Simulation summary

Q: What does PBEsol give for Hg1 Mg3 O2 S2 (C2) (remark: doubtful)?
A: The relative permittivity εr (electronic contribution, averaged over directions) is 5.210 and the polarization-averaged long-wavelength refractive index is 2.283.

Task: estimate the PBEsol result for Sn substituting for Ti (next to 5 C and 1 N) in TiNbCN (C2/m) (1 in 12).
Answer: substitution energy 6.5 eV

Q: What does MS1 give for K substituting for Ce in Al3 Ce1 Ni2 (P6/mmm) (1 of 6 replaced) (remark: doubtful: it includes the strain energy of another functional's geometry)?
A: The substitution energy is 3.9 eV.

Q: What does r2SCAN give for Ir substituting for Co (next to 8 Co) in Co3 Ga1 (Fm3̄m) (1 of 24 replaced) (remark: doubtful)?
A: The M_tot per cell is 38.63 μ_B.